First-principles data

perovskite BaTiO₃:Ca (5 Ca_Ba per 8 f.u.), single SQS, fully relaxed, space group Pmm2, pseudocubic a ≤ b ≤ c; LDA (remark: the same calculation in r2SCAN+rVV10 missed its lab check; the perovskite cell's tilts and polarity may come from its cation order; the cell is polar, so this may be a frozen ferroelectric's response); frequency of the soft mode polarized along a: 69 cm^-1; soft-mode frequency (E ∥ b): 68 cm^-1; soft phonon frequency for polarization along c: 174 cm^-1; a-axis soft-mode contribution normalized to the a-axis ionic dielectric constant: 0.56; soft-mode share of the b-axis lattice permittivity: 0.45; soft-mode fraction of the ionic dielectric constant along c: 0.22
perovskite SrTiO₃:Hf (1 Hf_Ti per 4 f.u.), stress-free, space group P1, pseudocubic axes a ≤ b ≤ c; LDA (remark: the same calculation in r2SCAN+rVV10 missed its lab check; the cell is polar, so this may be a frozen ferroelectric's response; its symmetry isn't settled; omits the quantum motion that keeps real SrTiO3 non-polar); frequency of the soft mode polarized along a: 28 cm^-1; soft-mode frequency (E ∥ b): 71 cm^-1; soft phonon frequency for polarization along c: 38 cm^-1; a-axis soft-mode contribution normalized to the a-axis ionic dielectric constant: 0.15; soft-mode share of the b-axis lattice permittivity: 0.17; soft-mode fraction of the ionic dielectric constant along c: 0.12
rutile TiO2 with 7 Ge for Ti in 8 formula units, one quasi-random cell, stress-free, space group Immm, the ideal rutile cell's axes a ≤ b; LDA (remark: the same calculation in r2SCAN+rVV10 missed its lab check; undoped rutile TiO2 comes out much too soft); frequency of the soft mode polarized along a: 98 cm^-1; soft-mode frequency (E ∥ b): 98 cm^-1; soft phonon frequency for polarization along c: 464 cm^-1; a-axis soft-mode contribution normalized to the a-axis ionic dielectric constant: 0.18; soft-mode share of the b-axis lattice permittivity: 0.18; soft-mode fraction of the ionic dielectric constant along c: 0.94
MgO:Be (rock salt, 2 Be_Mg in 16 f.u.), one quasi-random cell, (001) film clamped to the lattice of VN, space group P1, pseudocubic axes a ≤ b; LDA (remark: the same calculation in r2SCAN+rVV10 missed its lab check; r2SCAN+rVV10 missed a lab check of how strain shifts anatase's soft mode); frequency of the soft mode polarized along a: 498 cm^-1; soft-mode frequency (E ∥ b): 194 cm^-1; soft phonon frequency for polarization along c: 360 cm^-1; a-axis soft-mode contribution normalized to the a-axis ionic dielectric constant: 0.06; soft-mode share of the b-axis lattice permittivity: 0.15; soft-mode fraction of the ionic dielectric constant along c: 0.13
anatase polymorph of TiO₂ with substitution of 2 Ti by Y and 2 O by F in every 8 formula units, minimum-energy configuration among those examined, no residual stress, sp. gr. P-1, anatase parent-cell axes (a ≤ b); r2SCAN+rVV10 (remark: this method missed its lab check; the anatase cell is partly reconstructed); frequency of the soft mode polarized along a: 88 cm^-1; soft-mode frequency (E ∥ b): 88 cm^-1; soft phonon frequency for polarization along c: 145 cm^-1; a-axis soft-mode contribution normalized to the a-axis ionic dielectric constant: 0.14; soft-mode share of the b-axis lattice permittivity: 0.24; soft-mode fraction of the ionic dielectric constant along c: 0.13
perovskite LaErO3, stress-free, space group Pnma, pseudocubic axes a ≤ b ≤ c; PBEsol (remark: the same calculation in r2SCAN+rVV10 missed its lab check); frequency of the soft mode polarized along a: 123 cm^-1; soft-mode frequency (E ∥ b): 123 cm^-1; soft phonon frequency for polarization along c: 68 cm^-1; a-axis soft-mode contribution normalized to the a-axis ionic dielectric constant: 0.22; soft-mode share of the b-axis lattice permittivity: 0.22; soft-mode fraction of the ionic dielectric constant along c: 0.67
rutile-structured TiO₂, (100) film at +2% biaxial strain, space group Pnn2, the ideal rutile cell's axes; PBEsol (remark: the same calculation in r2SCAN+rVV10 missed its lab check; functionals disagree on how polar it is; the cell is polar, so this may be a frozen ferroelectric's response; r2SCAN+rVV10 missed a lab check of how strain shifts anatase's soft mode; undoped rutile TiO2 comes out much too soft); frequency of the soft mode polarized along a: 142 cm^-1; soft-mode frequency (E ∥ b): 119 cm^-1; soft phonon frequency for polarization along c: 168 cm^-1; a-axis soft-mode contribution normalized to the a-axis ionic dielectric constant: 0.97; soft-mode share of the b-axis lattice permittivity: 0.98; soft-mode fraction of the ionic dielectric constant along c: 0.96
8-formula-unit anatase TiO₂ cell containing 2 Pb_Ti and 2 oxygen vacancies (V_O), minimum-energy configuration among those examined, no residual stress, sp. gr. P-1, anatase parent-cell axes (a ≤ b); PBEsol (remark: the same calculation in r2SCAN+rVV10 missed its lab check; the anatase cell is probably only metastable); frequency of the soft mode polarized along a: 171 cm^-1; soft-mode frequency (E ∥ b): 81 cm^-1; soft phonon frequency for polarization along c: 98 cm^-1; a-axis soft-mode contribution normalized to the a-axis ionic dielectric constant: 0.13; soft-mode share of the b-axis lattice permittivity: 0.18; soft-mode fraction of the ionic dielectric constant along c: 0.13